First-principles data

Te1 Ti2 (space group C2/m), (100) surface, 14.1 Å thick layer by vdW-DF-C09 → work function φ 3.7 eV
Ag2 Nb3 Se6 Te1 (space group Amm2), (010) surface, 10.2 Å thick layer by DFT-PBEsol (remark: doubtful) → work function φ 4.2 eV